Calculated properties

Task: estimate the DFT (r2SCAN) result for LaZn3In in Cmme.
Answer: reflectance (λ = 450 nm) 52 %, reflectance (λ = 550 nm) 55 %, reflectance (λ = 633 nm) 56 % and reflectance (λ = 650 nm) 56 %

Task: estimate the DFT (r2SCAN) result for Sn2TaNbSe4 in P-6m2.
Answer: free-carrier plasma frequency 3.86 eV, rms Fermi velocity ⟨v_F²⟩^(1/2) 6.61 ×10⁵ m/s, bulk resistivity × electron mean free path 26.5 ×10⁻¹⁶ Ω m², minimum plasma frequency 1.38 eV, maximum plasma frequency 4.62 eV and ρ × λ (best axis) 19.4 ×10⁻¹⁶ Ω m²

Task: estimate the r²SCAN+rVV10 result for Ba3V4S13 in C2/c.
Answer: electron effective mass along the b axis 15 m₀, conduction-band effective mass 16° off the bc-plane normal 15 m₀ and conduction-band effective mass at 16° from the c axis 22 m₀

Task: estimate the r²SCAN+rVV10 result for Rb3PaSn2Te6 in C2/m.
Answer: main component Vzz of the EFG tensor at Pa 11.7 ×10²¹ V/m², EFG asymmetry parameter η at the Pa site 0.10, main component Vzz of the EFG tensor at Sn -1.96 ×10²¹ V/m² and EFG asymmetry parameter η at the Sn site 0.12

Task: estimate the DFT (r2SCAN) result for Ba6 Ga1 In2 in P4₂/mnm, No. 136.
Answer: average Bader volume of Ba 38.2 Å³, average Bader volume of In 65.0 Å³ and average Bader volume of Ga 40.0 Å³

Task: estimate the DFT (r2SCAN) result for H3 O19 S1 V3 Zn7 in P6₃mc, No. 186.
Answer: per-atom electron population of the occupied S(3p) states 1.2, sulfur 3p band centre (filled states only, valence band top at zero) -6.80 eV, per-atom electron population of the occupied O(2p) states 5.0 and oxygen 2p band centre (filled states only, valence band top at zero) -2.87 eV

Task: estimate the DFT (r2SCAN) result for As2 Pt1 Ti2 in P6₃/mmc, No. 194.
Answer: imaginary part of the interband dielectric function at 0.5 eV 71, imaginary part of the interband dielectric function at 0.75 eV 50, imaginary part of the interband dielectric function at 1 eV 37, imaginary part of the interband dielectric function at 1.25 eV 29, imaginary part of the interband dielectric function at 1.5 eV 22 and imaginary part of the interband dielectric function at 2 eV 19

Q: What does hybrid DFT (HSE06) give for O4 Os1 Pb1 in Cmcm, No. 63?
A: The calculated SOC-corrected band gap is 0.00 eV.

Q: What does DFT (r2SCAN) give for B1 Mg2 O5 Sc1 in Pbam, No. 55?
A: The ΔE_hull is 1 meV per atom, the E_coh is 6.26 eV atom⁻¹ and the D_calc is 3.40 g/cm3.

Q: What does r²SCAN+U give for O8 P2 Sr1 V1 in P-1, No. 2?
A: The net magnetization is 0.08 μ_B/atom.

Task: estimate the r²SCAN+rVV10 result for SnS in R3m.
Answer: E(VB) − E(VB−1) 2.85 eV

Q: What does DFT (r2SCAN) give for LaY3Pt8 in P3m1?
A: The volume-normalized absorption cross section of a small nanosphere in water (400–700 nm) is 13 μm²/μm³ and the volume-normalized absorption cross section of a small nanosphere in water (700–1350 nm) is 4.6 μm²/μm³.